When CH3N(CH3)CH2C(CH3)O on Al/Cu-terminated η2-CuAl(001) (axis setting b < c < a) is calculated with rev-vdW-DF2 (remark: this method missed its lab check), the adsorbate binding energy (negative = attractive) is -2.81 eV and the ΔEf [CH4(g)/H2O(g)/NH3(g)/H2(g) reference] is 2.61 eV. We ran RPBE on Sc diffusion along the (10-11)[1-210] symmetric tilt grain boundary in hcp Ru (remark: the same calculation in r2SCAN missed its lab check) and found that its energy of substitutional Sc above the most favourable Sc configuration there is 0.00 eV and its E(Sc_Ru + V_Ru pair) − E(most stable Sc state there) is 1.47 eV. When N on O's site in amorphous Ga-Zn oxide (Ga:Zn = 2:1) (mean over sites, Fermi level at the conduction band minimum, against ½N2 and ½O2) is calculated with HSE06 (relaxed in HSE06) (remark: a learned potential made the glass; not checked against measurements, and a related check on crystals missed), the E_form, charge state +1 is 6.10 eV, the E_form, charge state 0 is 4.60 eV and the E_form, charge state -1 is 3.19 eV. When the pre-reaction complex of the gas-phase protolysis Nb(CH3O)F4 + CH3OH → Nb(CH3O)2F3 + HF (singlet) is calculated with PW6B95-D3(BJ)//ωB97X-D3(BJ) (remark: not checked against measurements), the ΔH_298 with respect to the isolated reactants is -86.4 kJ/mol. We ran optB88-vdW//rev-vdW-DF2 on surface-bound CN on aluminum-terminated NiAl(100) (remark: the same calculation in rev-vdW-DF2 missed its lab check) and found that its formation energy (gas-phase references: CH4, NH3, H2) is 1.31 eV. When the C–Ge complex (C(O)–Ge(Ga)) in β-Ga2O3 (C2/m, no. 12) (charge 0, spin 1/2, on the Ga site with 4 O at a mean 1.84 Å and the O site with 3 Ga at a mean 1.87 Å, about C1 symmetry, nucleus: Ge with 3 O at 1.79 to 1.81 Å and 1 C at 1.83 Å, part of the defect, 1.83 Å from the atom with the most spin) is calculated with PBEsol on HSE06 geometries, the CQ(⁷³Ge) is 59.7 MHz and the site spin magnetisation (Voronoi-cell integration) is 0.023 electrons. When the gas-phase reaction Hf(MeCp)2(CH3)2 + Si(OH)(CH3)(OSiH3)2 → Hf(OSi(CH3)(OSiH3)2)(MeCp)(CH3)2 + MeCpH (second reactant: a molecular model of a silanol beside a methyl; surface modeled: a low-k organosilicate; MeCpH: 1-methylcyclopentadiene) is calculated with ωB97X-D3(BJ), the r(H-O) for the reacting bond of reactant 2 is 0.96 Å and the Mayer bond order (MBO) of the reactive H–O bond in the second reactant is 0.93. When the Mg–N complex (Mg(Al)–N(O)) in alpha-Al2O3 (charge 0, spin 1, about C1 symmetry, nucleus: Al with 5 O at 1.83 to 1.96 Å and 1 N at 1.93 Å, 1.93 Å from the atom with the most spin) is calculated with HSE06, the ²⁷Al CQ is -3.36 MHz, the η_EFG is 0.66, the site spin magnetisation (Voronoi-cell integration) is 0.003 electrons, the s-projected spin magnetization within the atom's PAW sphere is -0.004 electrons, the PAW-sphere p spin population of the atom is -0.003 electrons and the atomic d spin population ρd (PAW sphere) is 0.003 electrons. When H2O(ads) → OH(ads) + H(ads) on MeCp-covered Rh(111) (1.9 MeCp/nm²) (1.57 nm² cell) is calculated with RPBE//rev-vdW-DF2 (remark: it binds differently on the clean surface; the clean surface's cell may differ in width), the ΔEa,app (covered − clean), with gas-phase reference states is -0.01 eV. We ran transition-state theory on r2SCAN+rVV10 on one W atom coadsorbed with 0.25 monolayer of N on Cu(100) (remark: not checked against measurements; the adatom is metastable, as it's lower once it enters or rearranges the surface; the added element's arrangement is assumed; the prefactor is assumed, and may be tenfold off) and found that its jump rate per path along the easiest diffusion direction at 25 °C is 1.2e-15 s⁻¹, its jump rate per path along the easiest diffusion direction at 100 °C is 5.5e-10 s⁻¹, its jump rate per path along the easiest diffusion direction at 250 °C is 0.0017 s⁻¹ and its jump rate per path along the easiest diffusion direction at 400 °C is 7.4 s⁻¹. When wz-AlN containing Mg and Zr at overall cation-site fractions of 12.5% and 12.5%, with both dopants limited to every other (0001) cation layer (stress-free, Al36Mg6Zr6N48 cell, lowest unconstrained path found for polarization reversal in 48 formula units) is calculated with LDA (remark: not checked against measurements), the polarization switching barrier is 73.2 meV per formula unit. When the Ba–Ba complex (Ba(Hf)–Ba(Hf)) in monoclinic HfO2 (charge -1, spin 1/2, about C1 symmetry, nucleus: Ba with 9 O at 2.35 to 3.32 Å, part of the defect, 2.57 Å from the atom with the most spin) is calculated with r2SCAN on HSE06 geometries (remark: this charge is never the stable one; the isotropic part lacks core polarization), the isotropic ¹³⁷Ba hyperfine coupling a is -9.12 MHz and the anisotropic ¹³⁷Ba hyperfine parameter b (A∥ = a + 2b) is 0.24 MHz.